LAK on r2SCAN geometries gives an In atom (bonded to 5 O; to 4 O without the defect; 2.55 Å from the defect) at interstitial H (charge -1; as a hydroxyl; nearest metals Zn at 2.4 Å, In at 2.6 Å, Zn at 2.6 Å, In at 2.7 Å and Zn at 2.9 Å) in amorphous In-Ga-Zn oxide (In:Ga:Zn = 5:1:3) (remark: such values missed their lab check, which had only other elements; a learned potential made the glass; it may ionize in a larger cell; metals trap two of the electrons, and in HSE06 such forms are almost never as stable as charge +1; includes a lasting rearrangement of the glass) a ¹¹⁵In quadrupole coupling C_Q (eQV_zz/h) of 270 MHz. HSE06 on r2SCAN geometries predicts that an In atom (with a share of the trapped electrons; neighbours O at 2.13, 2.15, 2.17 and 2.22 Å; nearest metal Ga at 2.74 Å; 5.53 Å from the defect) at interstitial H (charge -1; as a hydroxyl; nearest metals Ga at 2.5 Å, Ga at 2.7 Å, In at 2.7 Å, Zn at 2.7 Å and Ga at 2.8 Å) in InGaZnO4 with an amorphous structure (remark: such values missed their lab check, which had only other elements; a learned potential made the glass; it may ionize in a larger cell; metals trap two of the electrons, and in HSE06 such forms are almost never as stable as charge +1; includes a lasting rearrangement of the glass) has a ¹¹⁵In quadrupole coupling C_Q (eQV_zz/h) of 313 MHz and a ηQ of 0.23. LAK on r2SCAN geometries predicts that an In atom (with a share of the trapped electrons; neighbours O at 2.02, 2.14 and 2.19 Å; nearest metal Ga at 2.77 Å; 2.6 Å from the defect) at interstitial H (charge -1; as a hydroxyl; nearest metals In at 2.6 Å, In at 2.6 Å, Zn at 2.7 Å, In at 2.8 Å and In at 2.8 Å) in amorphous 4:1:1 indium-gallium-zinc oxide (remark: such values missed their lab check, which had only other elements; a learned potential made the glass; metals trap two of the electrons, and in HSE06 such forms are almost never as stable as charge +1) has a ¹¹⁵In quadrupole coupling C_Q (eQV_zz/h) of -375 MHz and a ηQ of 0.62. HSE06 on r2SCAN geometries predicts that an In atom (with a share of the trapped electrons; neighbours O at 2.08, 2.10 and 2.10 Å; nearest metal In at 2.83 Å; 3.16 Å from the defect) at an O vacancy holding one H (charge -1; as H on metal; the missing O was bonded to 2 In and 1 Ga; nearest metals Ga at 1.7 Å, In at 2.3 Å, In at 2.4 Å, Ga at 3.1 Å and In at 3.2 Å) in amorphous InGaO_x (In/Ga = 1/1) (remark: such values missed their lab check, which had only other elements; a learned potential made the glass; metals trap two of the electrons, and in HSE06 such forms are almost never as stable as charge +1) has a ¹¹⁵In quadrupole coupling C_Q (eQV_zz/h) of 340 MHz and a ηQ of 0.26. LAK on r2SCAN geometries predicts that an In atom (bonded to 6 O; 3.84 Å from the defect) at an O vacancy holding one H (charge +1; as H on metal; the missing O was bonded to 3 In; nearest metals In at 1.9 Å, In at 2.3 Å, In at 2.4 Å, In at 3.4 Å and In at 4.0 Å) in amorphous In2O3 (remark: such values missed their lab check, which had only other elements; a learned potential made the glass) has a ¹¹⁵In quadrupole coupling C_Q (eQV_zz/h) of -192 MHz. r²SCAN gives an In atom (neighbours O at 2.04, 2.09, 2.14 and 2.17 Å; nearest metal Zn at 3.25 Å; 2.22 Å from the defect) at an O vacancy (charge +2; the missing O was bonded to 2 In and 1 Ga; nearest metals In at 2.2 Å, Ga at 2.7 Å, Zn at 2.7 Å, In at 2.7 Å and Zn at 3.0 Å) in amorphous 2:1:1 indium-gallium-zinc oxide (remark: such values missed their lab check, which had only other elements; a learned potential made the glass) a ¹¹⁵In quadrupole coupling C_Q (eQV_zz/h) of 239 MHz and a ηQ of 0.72. HSE06 on r2SCAN geometries gives an In atom (bonded to 6 O; to 5 O without the defect; 2.79 Å from the defect) at interstitial H (charge +1; as a hydroxyl; nearest metals Ga at 2.3 Å, In at 2.6 Å, In at 2.8 Å, In at 3.0 Å and In at 3.0 Å) in amorphous InGaO_x (In/Ga = 3/1) (remark: such values missed their lab check, which had only other elements; a learned potential made the glass) a ¹¹⁵In quadrupole coupling C_Q (eQV_zz/h) of -174 MHz. r²SCAN predicts that an In atom (bonded to 6 O; 2.81 Å from the defect) at interstitial H (charge +1; as a hydroxyl; nearest metals Zn at 2.1 Å, Zn at 2.4 Å, In at 2.6 Å, In at 2.7 Å and Zn at 2.7 Å) in amorphous InZnO_x (In/Zn = 1/3) (remark: such values missed their lab check, which had only other elements; a learned potential made the glass; includes a lasting rearrangement of the glass) has a ¹¹⁵In quadrupole coupling C_Q (eQV_zz/h) of -207 MHz and a ηQ of 0.34. LAK on r2SCAN geometries predicts that an In atom (neighbours O at 2.14, 2.15, 2.22 and 2.27 Å; H at 1.77 Å; nearest metal Ga at 2.98 Å; 1.77 Å from the defect) at an O vacancy holding one H (charge +1; as H on metal; the missing O was bonded to 2 In and 1 Zn; nearest metals In at 1.9 Å, Zn at 2.3 Å, In at 2.6 Å, Ga at 2.9 Å and Ga at 3.3 Å) in amorphous 3:2:1 indium-gallium-zinc oxide (remark: such values missed their lab check, which had only other elements; a learned potential made the glass; includes a lasting rearrangement of the glass) has a ¹¹⁵In quadrupole coupling C_Q (eQV_zz/h) of -281 MHz and a ηQ of 0.27. r2SCAN with semicore states predicts that an In atom (bonded to 5 O at 2.08 to 2.20 Å) in amorphous 4:2:3 indium-gallium-zinc oxide (quenched, defect-free, sample ID 1) (remark: such values missed their lab check, which had only other elements; a learned potential made the glass) has a ¹¹⁵In quadrupole coupling C_Q (eQV_zz/h) of 136 MHz. HSE06 on r2SCAN geometries predicts that an In atom (bonded to 5 O; 2.60 Å from the defect) at interstitial H (charge -1; as a hydroxyl; nearest metals Zn at 2.4 Å, Zn at 2.4 Å, Zn at 2.6 Å, In at 2.6 Å and In at 2.7 Å) in amorphous 3:1:2 indium-gallium-zinc oxide (remark: such values missed their lab check, which had only other elements; a learned potential made the glass; it may ionize in a larger cell; metals trap two of the electrons, and in HSE06 such forms are almost never as stable as charge +1) has a ¹¹⁵In quadrupole coupling C_Q (eQV_zz/h) of 171 MHz. HSE06 on r2SCAN geometries predicts that an In atom (bonded to 6 O; 2.60 Å from the defect) at interstitial H (charge +1; as a hydroxyl; nearest metals In at 2.6 Å, In at 2.6 Å, In at 2.8 Å, In at 2.9 Å and In at 3.1 Å) in amorphous 3:1:1 indium-gallium-zinc oxide (remark: such values missed their lab check, which had only other elements; a learned potential made the glass) has a ¹¹⁵In quadrupole coupling C_Q (eQV_zz/h) of 150 MHz.